RPBE run on rhombohedral ScInO3 in #155 finished: volume = 13.0 Å³/atom
DFT-LDA run on tetragonal Ge2SiN4 in #122, -2% isotropic strain within the (001) plane (remark: doubtful) finished: direction-averaged hole mass m_h (harmonic mean) = 1.381 m₀
GW (G0W0 from PBEsol) run on tetragonal perovskite barium titanate finished: theoretical bandgap energy = 3.40 eV [experiment: band gap 3.22 eV (perovskite)]
r²SCAN+rVV10 run on trigonal YGaInN3 in #156 finished: heat of formation = -0.68 eV per atom